fluorine-passivated α-Al₂O₃(0001) with 15.3 fluorine atoms per nm², ligand transfer F* + SiH2Cl2 → Cl* + SiH2FCl, which hands Cl to a top Al atom (originally bonded to 3 O and 3 F), 1.37 nm² slab cell by RPBE//r²SCAN+rVV10 (remark: not checked against measurements; a surface atom is also pulled from its site) → reaction energy (from the separated reactants to the adsorbed products, before desorption) 1.68 eV
elementary step CH₃OH* → CH₃* + OH* on the Ir(211) surface precovered by acetylacetonate (1.6 per nm²), 1.82 nm² cell, acac: acetylacetonate by r²SCAN+rVV10//rev-vdW-DF2 (remark: not checked against measurements; the layer has a lower arrangement that the search missed; the search may have missed a lower arrangement of the layer) → reaction energy (each species adsorbed separately) -0.90 eV
Ge(111) with a single hydrogen atom chemisorbed on each first-layer germanium atom, etch step (*Ge)GeF3 + HF(g) + H2O(g) → *GeH + GeF4(g) + H2O(g) (HF breaking the last Ge-Ge back bond, with H2O as the proton's relay; once the site has reacted with 2 HF), A_cell = 1.25 nm² by rev-vdW-DF2//r²SCAN+rVV10 (remark: not checked against measurements; may include the relief of strain in an etched pit; other bonds change too) → reaction energy (from the separated reactants to the adsorbed products, before desorption) 0.35 eV
reaction Al(CH3)* → Al* + CH3* on Al/Cu-terminated θ-CuAl2(101) by rev-vdW-DF2 (remark: this method puts whole depositions too far uphill) → reaction energy (each species adsorbed separately) 0.08 eV
C5H6(a) → C5H5(a) + H(a) on RuAl(110) (Al/Ru-terminated) by r²SCAN+rVV10//rev-vdW-DF2 (remark: not checked against measurements; the slab's lower magnetic state isn't used) → reaction energy (each species adsorbed separately) -0.55 eV
a-SiOC (9 at.% C, H-free, Si₄₂C₁₀O₆₄ supercell), reaction Si-O + HBr → Si-Br + H-O of one molecule with one Si-O bond, attack at the Si of one SiO3C1 unit, 1.68 Å bond picked for low saddle-point energy, leaving O shared by 2 Si with a bridging angle of 125° by r²SCAN+rVV10 (remark: this method missed its lab check on reaction energies; the glass is a bond-switching model) → reaction energy (from the free gas and the empty glass, negative if favourable) -0.94 eV
clean Si(111)-2×2 with adatoms, reaction InCl3(g) → InCl2* + Cl* (dissociative adsorption; InCl2 goes to the Si rest atom and Cl to the Si adatom) at an adatom and the nearest rest atom (bare Si and bare Si), 1.54 nm² cell by RPBE//r²SCAN+rVV10 (remark: not checked against measurements) → reaction energy (from the separated reactants to the product) -1.92 eV
surface step Rh(CH₃)(CO)₂* + H* → Rh(CO)₂* + CH₄* on the (100) face of rhodium by RPBE//rev-vdW-DF2 (remark: this method puts whole depositions too far uphill) → reaction energy (each species adsorbed separately) -0.55 eV
clean InAs(110) surface, reaction Te (adatom) + As (top layer) → Te (top layer) + As (adatom) (an adatom's exchange into the top layer), in-plane supercell area 1.57 nm² by r²SCAN+rVV10 (remark: not checked against measurements) → reaction energy 0.14 eV
reaction SiCH3* → CH3* + Si* on Si-terminated NiSi2(111) precovered with 5.2 CH3 per nm², slab cell with a surface area of 1.15 nm² by rev-vdW-DF2 (remark: not checked against measurements) → reaction energy (each species adsorbed separately) -0.20 eV
TaSi₂(101̄2) surface reaction N(CH₃)₂* → CH₃NCH₂* + H* (Si-terminated slab, 11.8 at./nm² of preadsorbed Si), slab cell with a surface area of 1.53 nm² by r²SCAN+rVV10//rev-vdW-DF2 (remark: not checked against measurements) → reaction energy (each species adsorbed separately) -0.49 eV
α-cristobalite SiO2(101) with 4.9 single silanols per nm², reaction O-Ni(iPr-amd)* + H2 → O-NiH* + HiPr-amd (co-reactant's ligand exchange; following O-H* + Ni(iPr-amd)2 → O-Ni(iPr-amd)* + HiPr-amd; the grafted Ni is bonded to one O and one OH of the surface; iPr-amd = N,N'-diisopropylacetamidinato), 1.63 nm² cell by HSE06-D3(BJ)//r²SCAN+rVV10 (remark: not checked against measurements; the reference surface isn't in its lowest form; the reference surface relaxed to a lower form) → reaction energy (from the separated reactants to the separated products) 1.14 eV, reaction energy (from the separated reactants to the adsorbed products, before desorption) -0.46 eV, desorption energy of the gaseous product 1.60 eV
reaction Ni(tmeda)Cl₂* + Al(CH₃)₂Cl* → Ni(tmeda)Cl* + Al(CH₃)₂Cl₂* on Al-terminated Ni₂Al₃(101̄1), tmeda: tetramethylethylenediamine by rev-vdW-DF2 (remark: this method puts whole depositions too far uphill) → reaction energy (each species adsorbed separately) -0.29 eV
the reaction N2H4* → 2 NH2* on Ru(0001) precovered with 1.9 chd per nm², 1.59 nm² cell, chd: 1,3-cyclohexadiene by RPBE//rev-vdW-DF2 (remark: not checked against measurements) → reaction energy (each species adsorbed separately) -1.80 eV
*MoCl₂ → *MoCl + *Cl on Mo₅Si₃(110) (Si-terminated) by r²SCAN+rVV10//rev-vdW-DF2 (remark: this method puts whole depositions too far uphill) → reaction energy (each species adsorbed separately) 0.31 eV
reaction RhF5* → RhF4* + F* on Si-terminated MnP-type RhSi(011) (axes b < a < c) precovered with 7.6 F per nm², slab cell with a surface area of 1.58 nm² by rev-vdW-DF2 (remark: this method puts whole depositions too far uphill; the surface itself rearranges; the layer rearranges into a higher form than its reference, and a lower one may exist; an adsorbed state may be short-lived; the search may have missed a lower arrangement of the layer) → reaction energy (each species adsorbed separately) -3.31 eV